First-principles data

Task: estimate the r2SCAN meta-GGA result for orthorhombic NaCuSe (space group Cmme) (+2% (001) biaxial strain) (remark: doubtful: it relaxed to a cell whose proportions differ from the given one's by over 8%).
Answer: median energy of the optical transitions 5.236 eV, energy relative to the unstrained cell 1.189 meV/atom and mean in-plane stress, positive in tension 0.349 GPa

Task: estimate the r2SCAN meta-GGA result for trigonal CsAlSe$_2$O$_8$ (space group P$\bar{3}$m1) (under 8 GPa).
Answer: median energy of the optical transitions 12.13 eV

Task: estimate the HSE06+BSE result for InWN3 (space group Pmc21) (on the lattice of YWN3).
Answer: median energy of the optical transitions 4.414 eV

Q: What does HSE06 hybrid DFT give for Ag3AlGa2S6 (space group P31c)?
A: The median energy of the optical transitions is 6.310 eV and the energy relative to the P31m order with 67% unlike pairs is -0.076 meV/atom.